DFT results

compound; symmetry; case; method; work function [eV]
Au7In6Sb2; P-3m1; (10-10) surface, 7.9 Å film; HISS; 4.6